r2SCAN run on YFe2B6 (space group Immm) finished: volume = 8.9 Å³/atom